DFT results

Y2CS (No. 194), (11-20) slab, 5.5 Å film by DFT (r2SCAN) -> surface energy 1.8 J/m²
RuNb8 (No. 139), (101) slab, 12.3 Å film by r2SCAN+SOC (remark: doubtful: it includes the strain energy of another functional's geometry) -> surface energy 2.6 J/m²
VNbSb4 (No. 8), (010) slab, 3.6 Å film by hybrid DFT (HSE06) (remark: doubtful: it includes the strain energy of another functional's geometry) -> surface energy 0.9 J/m²
Fe6Co2N (I4/mmm), (101) surface, 8.2 Å film by DFT (r2SCAN) -> surface energy 2.4 J/m²
ordered Mg0.25Hg0.75Te (No. 160), (11-20) slab, 9.2 Å film by DFT (PBEsol) -> surface energy 0.2 J/m²
Y8Al (I4/mmm), (101) surface, 8.7 Å film by DFT (r2SCAN) (remark: doubtful: it includes the strain energy of another functional's geometry) -> surface energy 1.1 J/m²
Ga2AgAu4La (No. 166), (11-20) slab, 8.9 Å film by DFT (r2SCAN) -> surface energy 0.9 J/m²
LiSbS (No. 11), (010) slab, 15.2 Å film by DFT (r2SCAN) (remark: doubtful: the cells may differ in a second way, such as a distortion that only some of them made, so their differences needn't come from the stated change) -> surface energy 0.5 J/m²